formula & system & method & remark & result \\
\hline
cubic CdTe & defect pair of a vacant Cd site and a vacant Cd site (VCd–VCd), charge -2, atom: Cd with 3 Te at 2.76 to 2.79 Å, 5.1 Å from the defect & r²SCAN & - & net Bader charge on Cd in the ground state 0.57 e; defect-induced change in the Bader charge on cadmium -0.03 e \\
layered hexagonal Al$_{0.67}$Sc$_{0.33}$N doped with 16.7 cat% Y, held flat & on a wurtzite-phase (0001) template at -1% epitaxial strain, single quasirandom Al$_{24}$Sc$_{16}$Y$_{8}$N$_{48}$ supercell & HSE06 on r²SCAN+rVV10 geometries & this method missed its lab check & calculated bandgap energy (counting any defect levels) 2.04 eV \\
amorphous In-Ga-Zn oxide (In:Ga:Zn = 3:1:1) & O atom (bonded to 2 In, 1 Ga and 1 Zn at 1.91 to 2.29 Å), defect-free, quenched sample 7 & r²SCAN & such values missed their lab check; a learned potential made the glass & C_Q(¹⁷O) 3.37 MHz; asymmetry η$_{Q}$ of the quadrupole coupling tensor 0.68 \\
hexagonal GaN & defect pair of Mg substituting for Ga and a vacant Ga site (MgGa–VGa), total spin moment of 2 μB in the 0 charge state and 3 μB in the -1 charge state, with a metastable structure in the 0 charge state & HISS & may be a broken-symmetry spin state; the spin is unsure; the carrier's state changes on the way, so the curve is extrapolated; the carrier changes its orbital on the way; such barriers missed their lab check, and real ones can be far lower & non-radiative electron-capture barrier by Marcus theory, starting from charge state 0 1.17 eV \\
4H-SiC & defect pair of F substituting for C and a Si-on-C antisite (FC–SiC), ground-state structure at each charge state q & HSE06 & not checked against measurements & ΔE$_{form}$ at ε$_{vol}$ = -1.5% (hydrostatic), q = +3, E$_{F}$ at VBM 451 meV; ΔE$_{form}$ at ε$_{vol}$ = +1.5% (hydrostatic), q = +3, E$_{F}$ at VBM -444 meV; formation enthalpy change of the defect in charge state +3 with -2% equibiaxial strain in the (001) plane, Fermi energy at the valence-band edge 1232 meV; formation enthalpy change of the defect in charge state +3 with +2% equibiaxial strain in the (001) plane, Fermi energy at the valence-band edge -747 meV; change in defect formation energy at -1% strain under uniaxial stress along [100] for charge state +3, most favorable orientation, Fermi level at the VBM 331 meV; change in defect formation energy at +1% strain under uniaxial stress along [100] for charge state +3, most favorable orientation, Fermi level at the VBM -150 meV \\
gas-phase dissociation SeCl(OSiMe3) → SeCl + OSiMe3 & - & CCSD(T)//ωB97X-D3(BJ) & not checked against measurements & energy required to break the bond at T = 0 K 2.94 eV \\
Ga$_{2}$O$_{3}$ in the amorphous phase & O atom (bonded to 3 Ga; 2.19 Å from the defect) at an O vacancy with one H 2.5 Å away (charge -1; as H on metal; the missing O was bonded to 3 Ga; the metals nearest to the vacant site are Ga at 1.1 Å, Ga at 1.6 Å, Ga at 2.5 Å, Ga at 3.1 Å and Ga at 3.4 Å) & r²SCAN & such values missed their lab check; a learned potential made the glass; metals trap two of the electrons & C_Q(¹⁷O) 6.69 MHz; asymmetry η$_{Q}$ of the quadrupole coupling tensor 0.61 \\
c-Si & defect pair of substitutional Pt and an O interstitial defect (Pt$_\text{Si}$–O$_\text{i}$), M$_{tot}$ = 1 μ_B at q = +1, M$_{tot}$ = 0 μ_B at q = 0 & HSE06 & such values missed their lab check & reorganisation energy λ for q = +1, starting at the q = 0 equilibrium geometry 0.11 eV; Huang-Rhys parameter for charge state +1, from the relaxed geometry of charge state 0 6.1; accepting-mode phonon energy ħΩ for charge state +1, along the +1/0 configuration coordinate 18 meV; reorganisation energy λ for q = 0, starting at the q = +1 equilibrium geometry 0.13 eV; Huang-Rhys parameter for charge state 0, from the relaxed geometry of charge state +1 6.8; accepting-mode phonon energy ħΩ for charge state 0, along the +1/0 configuration coordinate 19 meV \\